* freestanding ZrO2 membrane with (111) faces and 6 cation layers, derived from the polar oIII polymorph (Pca2_1), polar axis c, with 1 × (OH⁻ added on the positive face and H⁺ added on the negative face), doped with 1 La for Zr and 1 interstitial H per 46 Å² cell, dopants in the outermost cation layer at the polarization's positive face: r2SCAN+rVV10 (remark: not checked against measurements; sensitive to the arrangement of H; the k-mesh can miss a band edge) ionization energy I at the face with positive polarization charge 6.12 eV, E_vac − E_VBM at the negative polar surface 6.30 eV, P+ surface electron affinity 1.84 eV, electron affinity (EA) on the face with negative polarisation charge 2.02 eV, theoretical band gap Eg (counting any surface states) 4.28 eV
* substrate-free Hf0.5Zr0.5O2 film 6 cation layers thick, cut parallel to the (-111) plane of the monoclinic P21/c crystal, Hf and Zr in alternate planes, with 2 H2O taken up on each face, doped with 1 Ge for Hf per 44 Å² cell, dopants in the outermost cation layer at the face with the higher vacuum level before doping: r2SCAN+rVV10 (remark: not checked against measurements; includes a lasting rearrangement of the host; sensitive to the arrangement of H; the k-mesh can miss a band edge) vacuum level minus VBM at the face whose vacuum level was higher before doping 6.15 eV, E_vac − E_VBM at the face with the lower vacuum level before doping 6.54 eV, EA of the face with the higher vacuum level before doping 1.80 eV, electron affinity of the surface that had the lower vacuum level before doping 2.20 eV, theoretical band gap Eg (counting any surface states) 4.35 eV
* free-standing rock-salt (Fm-3m) GaN(100) slab with 8 cation layers, 2×2 cell, with 2 HF taken up on each face per 36 Å² cell: one-shot HSE06 on r2SCAN+rVV10 orbitals and geometries (remark: not checked against measurements; the film left that phase as it relaxed, and what it became depends on the search; sensitive to the arrangement of H; the k-mesh can miss a band edge) two-surface average ionization energy (IE) 8.00 eV, electron affinity averaged over both surfaces 5.38 eV, theoretical band gap Eg (counting any surface states) 2.62 eV
* a free-standing (-111) film of 6 cation layers cut from monoclinic (P21/c) ZrO2, with 2 H2O taken up on each face, doped with 2 Gd for Zr and 1 O vacancy per 44 Å² cell, dopants in the middle layers: one-shot HSE06 on r2SCAN+rVV10 orbitals and geometries (remark: not checked against measurements; sensitive to the arrangement of H; the k-mesh can miss a band edge; 4f levels left out) ionisation energy I measured to the upper of the slab's two vacuum levels 7.40 eV, ionisation energy I measured to the lower of the slab's two vacuum levels 6.92 eV, electron affinity (EA) at the higher-vacuum-level face 2.36 eV, electron affinity relative to the lower of the film's two vacuum levels 1.88 eV, theoretical band gap Eg (counting any surface states) 5.04 eV